First-principles data

At the ωB97X-D3(BJ) level, gas-phase ligand exchange between TaHCl₄ and SiH₄ to form TaH₂Cl₃ and SiH₃Cl shows a r_Ta–H (new bond in product 1) of 1.74 Å, a Mayer bond order of the first product's new tantalum–hydrogen bond of 0.98, a q_Ta (Hirshfeld, product 1) of 0.57 e, a Si-Cl distance (new bond, second product) of 2.05 Å, a MBO of the newly formed Si–Cl bond in product 2 of 1.13 and a Si Hirshfeld charge (product 2) of 0.34 e.